Computed values

Within harmonic transition-state theory on optB88-vdW//rev-vdW-DF2, reaction of adsorbed Ni(tmeda)(CH3)Cl with adsorbed H to give adsorbed Ni(tmeda)Cl and adsorbed CH4 on Ni(111) (tmeda: tetramethylethylenediamine) (remark: the same calculation in rev-vdW-DF2 missed its lab check on barriers; only an estimate, as no saddle converged; further bonds break past the saddle) is found to have a log10 k_fwd (s⁻¹ per site, unit coverages) at 200 °C of 5.6, a log10 k_fwd (s⁻¹ per site, unit coverages) at 300 °C of 6.9, a log10 k_fwd (s⁻¹ per site, unit coverages) at 400 °C of 7.9 and a log10 of the reverse reaction rate per site in s⁻¹ at unit coverages and 300 °C of -4.1. The reaction Si-H* + FeCp2 → Si-Fe(C5H5)* + CpH (ligand exchange on a hydrogen-ended surface) on Si(100)-2×1 with both atoms of every dimer capped by a single H (1.18 nm² cell) was studied in r2SCAN+rVV10 (remark: not checked against measurements), where its E_ads before reaction (negative = bound) equals -0.52 eV and its pre-desorption reaction energy, from separated reactants to adsorbed products equals 1.45 eV. Within optB88-vdW//rev-vdW-DF2, atomic C on the mixed Al/Ru-terminated RuAl(110) surface (remark: the same calculation in rev-vdW-DF2 missed its lab check) is found to have a formation energy ΔE_f with respect to gaseous CH4 and H2 of 1.30 eV. Within harmonic transition-state theory on optB88-vdW//rev-vdW-DF2, the surface reaction CH3CH(CH3)OH_ads → CH3C(CH3)OH_ads + H_ads on Rh(111) with 3.0 × 10¹⁴ cm⁻² of preadsorbed PF3 (1.01 nm² cell) (remark: the same calculation in rev-vdW-DF2 missed its lab check on clean surfaces' barriers; may be too fast, as any rise to the separated fragments isn't counted) is found to have a 200 °C forward rate constant, log10(k/s⁻¹) of 4.5, a 300 °C forward rate constant, log10(k/s⁻¹) of 5.9 and a 400 °C forward rate constant, log10(k/s⁻¹) of 6.9. Within r2SCAN, BAs [F-43m] (under a constant hydrostatic pressure of 4 GPa, in shear on (111) along [11-2], other stresses relaxed, stress and strain counted from the hydrostatic state) is found to have a length of the most stretched B–As bond at 17.5% shear strain of 2.086 Å, a length of the most stretched B–As bond at 21% shear strain of 2.097 Å, a length of the most stretched B–As bond at 24.5% shear strain of 2.110 Å, a length of the most stretched B–As bond at 28% shear strain of 2.123 Å, a length of the most stretched B–As bond at 31.5% shear strain of 2.138 Å and a length of the most stretched B–As bond at 35% shear strain of 2.153 Å. An O atom (bonded to 3 In; 3.70 Å from the defect) at an O vacancy (charge +2; the missing O was bonded to 2 In and 2 Zn; nearest metals Zn at 2.1 Å, Zn at 2.3 Å, In at 2.4 Å, In at 2.4 Å and Zn at 2.8 Å) in amorphous In-Zn oxide (In:Zn = 1:2) was studied in r2SCAN (remark: such values missed their lab check; a learned potential made the glass; includes a lasting rearrangement of the glass), where its oxygen-17 quadrupolar coupling C_Q equals 4.52 MHz and its quadrupolar asymmetry parameter η_Q equals 0.07. Within PBEsol, Ru [Fm-3m, No. 225] (under a constant hydrostatic pressure of 4 GPa, in tension along [111], other stresses relaxed, stress and strain counted from the hydrostatic state) is found to have a true stress in tension at 1% strain of 6.40 GPa and a true stress in tension at 2.5% strain of 15.3 GPa. Na_Ta in TaC [Fm-3m, No. 225] was studied in optB86b-vdW on r2SCAN geometries (remark: not checked against measurements), where its heat of solution of sodium (references: bulk Na and bulk Ta) equals 3.13 eV. Hf on Al's site next to Zr on Al's site in wurtzite AlN [P63mc] (charge -1, spin 1/2, about Cs symmetry, nucleus: Zr with 5 N at 2.11 to 2.67 Å, part of the defect and with the most spin) was studied in HSE06 (remark: hardly checked against measurements for such a metal; much of the isotropic part may be the PAW potential's error; the isotropic part is numerically unsure by about 3 MHz; the orbital term is left out, and may be large; the isotropic part lacks core polarization), where its ⁹¹Zr principal hyperfine coupling constant of smallest magnitude equals -7.98 MHz, its A(⁹¹Zr) principal value (middle in magnitude) equals -11.6 MHz and its zirconium-91 principal hyperfine coupling (largest in magnitude) equals 19.3 MHz. Within r2SCAN+rVV10 with PBEsol's Born charges and ε∞, perovskite BaZrO3 with 1 Ba replaced by La and 1 O by N in a supercell of 8 formula units (lowest arrangement found, stress-free, space group C2, pseudocubic axes a ≤ b ≤ c, single domain at 0 K and fixed strain) (remark: this method missed its lab check; a very soft mode makes the permittivity uncertain along one axis; functionals disagree on whether it's polar) is found to have an orientationally averaged static dielectric constant of 59.5, an ε_s along a of 62.9, a b-axis static k value of 62.9 and a zero-frequency relative permittivity for E ∥ c of 52.6. Within ωB97M-V//r2SCAN+rVV10, SiH3(NMe2) adsorbed on fluorinated wurtzite ZnO(0001), with 5.6 bridging F per nm² (coverage 0.92 per nm², intact) (remark: not checked against measurements; the slab has an unscreened polarization field; a bond of the surface opens) is found to have an E_ad (negative values indicate attraction to the surface) of -1.60 eV. Within HSE06 on r2SCAN geometries, an O atom (bonded to 2 In and 1 Ga; 3.96 Å from the defect) at an O vacancy (charge +2; the missing O was bonded to 2 In and 1 Ga; nearest metals In at 1.6 Å, Ga at 2.6 Å, In at 2.6 Å, Ga at 3.1 Å and Ga at 3.6 Å) in a-In-Ga-O (cation ratio In:Ga = 1:2) (remark: such values missed their lab check; a learned potential made the glass; includes a lasting rearrangement of the glass) is found to have an oxygen-17 quadrupolar coupling C_Q of 4.42 MHz. Within HSE06, Mg on Hf's site next to Ta on Hf's site in monoclinic HfO2 [P21/c] (charge 0, spin 1/2, about C1 symmetry, nucleus: O with 1 Mg at 2.16 Å and 2 Hf at 2.17 to 2.23 Å, with the most spin) (remark: this charge is never the stable one) is found to have a spin-up minus spin-down p occupation in the atom's PAW sphere of 0.689 electrons. Within LDA, polar orthorhombic (Pca21) ZrO2 with Ca on 3.12% of the cation sites and Nb on 6.25% of the cation sites (stress-free, one quasi-random Zr29Nb2CaO64 cell, uniform polarization reversal with oxygen crossing the cation planes, through Pbcm) (remark: the same calculation in r2SCAN+rVV10 missed its lab check; real films switch at far lower fields) is found to have an ideal coercive field from the steepest point of the switching energy profile, forward of 14.9 MV/cm and an intrinsic coercive field from the maximum slope of the switching path, backward of 15.0 MV/cm. Within HSE06, a F_O-Hf_La pair in hexagonal La2O3 (in its lowest form at each charge) (remark: not checked against measurements) is found to have an Ω_rel for q = +1 with E_F at the valence-band maximum of -1.2 Å^3 and a ΔV_rel (q = +1, E_F = E_C) of -0.4 Å^3. Within binary-encounter-Bethe (BEB) theory on Hartree-Fock orbitals with an ωB97M-V threshold, gaseous AlMe2(OSiMe3) (name: dimethyl(trimethylsiloxo)aluminium) (remark: this method missed its lab check) is found to have a peak electron-impact total ionization cross section (TICS) of 21.7 Å². A Ti_Si-V_N pair in beta-Si3N4 (on the N site with 3 Si neighbours at a mean 1.73 Å, net spin 0 μB at charge +3 and 1 μB at charge +2, in a metastable form at charge +3) was studied in r2SCAN (remark: one charge is never the lowest (negative U); one charge would lose its carrier to a band; from an extrapolated curve; such values missed their lab check), where its Franck–Condon relaxation energy in charge state +3 after a vertical transition from charge state +2 equals 1.20 eV and its Huang–Rhys S of the final charge state +3 after a vertical transition at the geometry of charge state +2 equals 38. A surface Mo atom (bonded to 2 O and 10 Mo, and to Cl of the adsorbate; 1.1 Å below the adsorbate-free surface's top heavy atom; one of 2 alike) beside intact adsorbed WCl5 on Mo(110) with half a monolayer of O adsorbed at three-fold hollows in a (2×1) pattern (coverage 0.89 per nm²) was studied in PBEsol ΔSCF on r2SCAN+rVV10 geometries (remark: its lab check passed, but had no case like this; partly dissociated, with a bond stretched by over 18%; at best metastable, as a reacted form is lower), where its Mo 3d5/2 core-level binding energy relative to E_F (calibrated against one experimental peak) equals 228.22 eV and its Mo 3d5/2 chemical shift referenced to the substrate's own Mo 3d5/2 line equals 0.32 eV. An ordered monolayer of the phosphonic acid C12H27O3P (R-PO(OH)2 → RPO3* + H2, R = dodecyl) on (111) face of bare iridium (4.49 molecules per nm², 2 per cell) was studied in rev-vdW-DF2 (remark: this kind of calculation missed its lab check; such tilts were far too large), where its average tilt of the tails away from the perpendicular to the surface equals 39.5 degrees. Within r2SCAN, an In atom (bonded to 5 O; 3.01 Å from the defect) at interstitial H (charge -1; as a hydroxyl; nearest metals Ga at 2.6 Å, Ga at 2.6 Å, Ga at 2.8 Å, Ga at 2.8 Å and In at 3.0 Å) in a-In-Ga-O (cation ratio In:Ga = 1:5) (remark: such values missed their lab check, which had only other elements; a learned potential made the glass; the structure isn't a minimum in HSE06; metals trap two of the electrons, and in HSE06 such forms are almost never as stable as charge +1; includes a lasting rearrangement of the glass; the sign means little, as η is near 1) is found to have a ¹¹⁵In NMR quadrupolar coupling parameter C_Q of -71 MHz and a quadrupolar asymmetry parameter η_Q of 0.95. IrO2 [P42/mnm] (rutile-type structure, in tension along [001], other stresses relaxed) was studied in PBEsol, where its true stress in tension at 1% strain equals 5.21 GPa, its true stress in tension at 2.5% strain equals 13.2 GPa, its true stress in tension at 5% strain equals 26.4 GPa, its true stress in tension at 7.5% strain equals 38.8 GPa, its true stress in tension at 10% strain equals 49.7 GPa and its true stress in tension at 12.5% strain equals 56.1 GPa. A Ga atom (bonded to 1 O at 1.83 Å and 2 As at 2.45 to 2.47 Å; 3.2 Å from the defect's centre; 0.6 Å into the In0.5Ga0.5As from the interface) at an O vacancy (charge +2; 0.8 Å into the amorphous Al2O3 from the interface) in a stack of Al2O3 on cation-terminated In0.5Ga0.5As(001) was studied in PBEsol ΔSCF on HSE06 geometries (remark: atoms' shifts narrowly missed their lab check; one small model of the interface; the alloy is an ordered stand-in; atoms move off their sites), where its Ga 2p core-level shift relative to the same atom in the defect-free structure equals 0.36 eV, its ΔE_B^initial(Ga 2p) vs. the same atom without the defect equals 0.75 eV and its core-hole screening contribution to the Ga 2p shift with respect to the same atom in the absence of the defect equals -0.39 eV. Intact adsorbed Pt(MeCp)Me3 on amorphous Al2O3 with 7.2 F per nm² (coverage 0.90 per nm²) was studied in r2SCAN on r2SCAN+rVV10 geometries (remark: one small patch, and a learned potential made the glass; the surface is metastable, as it has a lower form), where its ΔE_vac (adsorbate-covered minus adsorbate-free surface) equals -0.97 eV. GaInSe3 monolayer, α-In2Se3 structure, selenium-gallium-selenium-indium-selenium from the bottom (the polar form is the one with its fourfold metal below, uniform polarization reversal at fixed lattice, at the transition state) was studied in r2SCAN+rVV10 (remark: not checked against measurements), where its shortest Ga–Se bond length for 6-coordinate Ga equals 2.52 Å, its maximum Ga–Se bond length for Ga with coordination number 6 equals 2.95 Å, its shortest In–Se bond length for 4-coordinate In equals 2.51 Å and its maximum In–Se bond length for In with coordination number 4 equals 2.62 Å. Ni_C in C [Fd-3m, No. 227] (charge +1, spin 1/2, about C2v symmetry, nucleus: C with 3 C at 1.47 to 1.52 Å and 1 Ni at 1.75 Å, 1.75 Å from the atom with the most spin, mean of 2 alike) was studied in HSE06, where its smallest-magnitude principal value of the ¹³C hyperfine tensor equals 12.3 MHz, its ¹³C hyperfine tensor eigenvalue with the second-largest absolute value equals 12.7 MHz, its A(¹³C) principal value (largest in magnitude) equals 103 MHz and its core-polarization contribution to the ¹³C isotropic hyperfine coupling constant equals -35.6 MHz. Within LAK on r2SCAN geometries, InGaZnO4 (R3m) with Se on 11.1% of the Ga sites (1.4×10²¹ cm⁻³) (crystal with Ga and Zn in separate layers, periodic array of neutral dopants, at the undoped r2SCAN lattice, site symmetry m, no spin-orbit coupling) (remark: not checked against measurements; another form is close in energy, and other methods may prefer it) is found to have a calculated mean position of the second-lowest minority-spin-channel impurity band within the gap with respect to the valence-band top of 2.26 eV, a calculated bottom of the second-lowest minority-spin impurity band in the gap above the valence band edge of 2.20 eV, a calculated top edge of the second-lowest spin-minority impurity band in the band gap relative to the valence band maximum of 2.28 eV, an occupation of the second minority-spin in-gap impurity band counted up from the lowest of 0.0 %, a share of the second-lowest minority-spin impurity band in the gap residing on Se of 52 % and a share of the second-lowest minority-spin intragap impurity band carried by the host atoms adjacent to the Se dopant of 30 %. A Be_Si-Be_Si pair in 4H-SiC (4H polytype, charge -1, spin 1/2, on the hexagonal site of Si and the hexagonal site of Si, about C1 symmetry, nucleus: Si with 4 C at 1.86 to 1.90 Å, 1.86 Å from the atom with the most spin) was studied in HSE06 (remark: the isotropic part lacks core polarization), where its weakest principal silicon-29 hyperfine coupling equals 23.8 MHz, its middle principal silicon-29 HFC value by magnitude equals 25.1 MHz and its ²⁹Si principal hyperfine coupling constant of largest magnitude equals 26.9 MHz. Within r2SCAN ΔSCF on r2SCAN+rVV10 geometries, an F atom (in F4Ta; bonded to Ta, and to Ti of the surface; one of 2 alike) of reacted TaF5 (split into F4Ta (on Si and Ti) and F (on Ti)) on clean (001)-oriented C54 TiSi2 surface (coverage 0.64 per nm²) (remark: its lab check passed, but had no case like this; the thin slab distorts; the surface is metastable, as it has a lower form; other products may be lower) is found to have a F 1s core-level binding energy relative to E_F (calibrated against one experimental peak) of 685.23 eV. Within optB88-vdW on rev-vdW-DF2 geometries, an ordered monolayer of the silanetriol C7H10O3Si (O-H* + R-Si(OH)3 → O-Si(OH)2R* + H2O, R = benzyl) on hydroxylated α-quartz SiO2(0001) (9.7 geminal silanols/nm²) (3.25 molecules per nm², 2 per cell) (remark: not checked against measurements; the silanes aren't cross-linked) is found to have a SAM formation energy per molecule vs the unfunctionalized surface and gas-phase precursor (negative if exothermic) of -0.96 eV. Within ωB97M-V/SMD//B3LYP-D4, the aqueous-phase oxidation of the germanium–silicon bond in GeH3-SiH3 (a model cluster for SiGe) using H2O2 as the oxidant along with HF (3 further explicit waters, etchant at 1 mol/L, its parts already together, multistep oxidation) (remark: this method missed its lab check; no saddle was found, so a constrained structure stands in for it; in ωB97M-V/SMD it lies below a neighboring minimum, so is no barrier from that side) is found to have a Gibbs free energy of the first transition state (Si-O bond formation) relative to the separated reactants at 25 °C of 108.2 kJ/mol. monoclinic (P21/c) Hf0.5Zr0.5O2 with Mg on 6.25% of the cation sites and compensating vacancies on 3.12% of the O sites (clamped to the polar phase's (111) plane at -2% biaxial strain, in its own lowest orientation, one quasi-random Hf15Zr15Mg2O62 cell) was studied in HSE06 on r2SCAN+rVV10 geometries (remark: not checked against measurements; the monoclinic phase is strongly distorted), where its calculated E_gap (counting any defect levels) equals 5.47 eV. Within PBE0-D3(BJ)//ωB97X-D3(BJ), the gas-phase ion-pair formation e⁻ + CrO2(OEt)2 → CrO2(OEt)⁻ + OEt⁺ (rearranged) + e⁻ (remark: not checked against measurements; the double hybrid and the other functionals disagree) is found to have a 0 K thermochemical threshold energy of 6.68 eV.